First-principles data

When CsTc(PO4)2 (R-3) is calculated with r²SCAN, the quadrupole coupling size (Tc) is 36.0 MHz, the highest NQR line (Tc) is 6.00 MHz, the field gradient Vzz (P) is -4.98 ×10²¹ V/m² and the field gradient's asymmetry (P) is 0.00.

When U2SbN2 (No. 139) is calculated with r²SCAN, the quadrupole coupling size (N) is 0.159 MHz and the highest NQR line (N) is 0.158 MHz.

When CuTiGe (No. 189) is calculated with r²SCAN, the quadrupole coupling size (Cu) is 1.80 MHz and the highest NQR line (Cu) is 0.999 MHz.

We ran r²SCAN on La2MgZrO (P4/mmm) and found that its quadrupole coupling size (Mg) is 2.25 MHz, its highest NQR line (Mg) is 0.675 MHz, its field gradient Vzz (Zr) is -17.0 ×10²¹ V/m², its field gradient's asymmetry (Zr) is 0.00, its quadrupole coupling size (Zr) is 72.3 MHz and its highest NQR line (Zr) is 21.7 MHz.

When HfTi2AgN (P4/mmm) is calculated with r²SCAN, the quadrupole coupling size (N) is 0.263 MHz and the highest NQR line (N) is 0.197 MHz.

We ran r²SCAN on BaSb2Xe5F22 (No. 69) and found that its quadrupole coupling size (Sb) is 54.3 MHz and its highest NQR line (Sb) is 16.3 MHz.

When Cs2Ga2Sb2O7 (P-3m1) is calculated with r²SCAN, the quadrupole coupling size (Ga) is 8.20 MHz, the highest NQR line (Ga) is 4.10 MHz, the field gradient Vzz (Sb) is -32.5 ×10²¹ V/m², the field gradient's asymmetry (Sb) is 0.00, the quadrupole coupling size (Sb) is 426 MHz and the highest NQR line (Sb) is 128 MHz.

We ran r2SCAN+U on IrCuSr2O6 (No. 87) and found that its quadrupole coupling size (Cu) is 99.4 MHz and its highest NQR line (Cu) is 49.7 MHz.